formula, space group, theory, remark, formation energy [eV atom⁻¹]
tetragonal TiSc4C4, "I4/m, tetragonal", OFR2, doubtful: it includes the strain energy of another functional's geometry, -0.59
tetragonal TiNbSi, "I4/mmm, tetragonal", r²SCAN, -, -0.66